1. kesterite Ag₂ZnSnTe₄, T = 300 K: r2SCAN+rVV10 median free path (heat carriers) 69 nm, median speed (heat carriers) 1.5 km/s, median lifetime (heat carriers) 51 ps
2. sapphire (Al₂O₃), T = 600 K: r²SCAN median free path (heat carriers) 15 nm, median speed (heat carriers) 5.9 km/s, median lifetime (heat carriers) 2.3 ps
3. MnGa₄O₈ (space group C2/m, #12), T = 300 K: r2SCAN+U median free path (heat carriers) 68 nm, median speed (heat carriers) 3.7 km/s, median lifetime (heat carriers) 17 ps
4. In₆WO₁₂ (space group R3̄, #148), T = 300 K: r²SCAN median free path (heat carriers) 37 nm, median speed (heat carriers) 2.9 km/s, median lifetime (heat carriers) 11 ps